Calculated properties

oxygen vacancy with an added hydrogen atom near the interface of amorphous Al2O3 deposited on β-Ga2O3(-201), 3.3 Å into β-Ga2O3 from interface 1
functional: HISS
remark: one site in one model; the passivant doesn't stay bonded at the defect; the same calculation in HSE06 missed its lab check
(+3/+1) charge transition level above the VBM of β-Ga2O3: 2.75 eV

oxygen vacancy (V_O) in the vicinity of the β-Ga2O3(-201)/amorphous SiO2 interface, 3.0 Å into β-Ga2O3 from interface 2, site bonded to 4 Ga
functional: HISS
remark: one site in one model; a metastable level in HSE06; the same calculation in HSE06 missed its lab check
(+1/0) charge transition level above the VBM of β-Ga2O3: 3.22 eV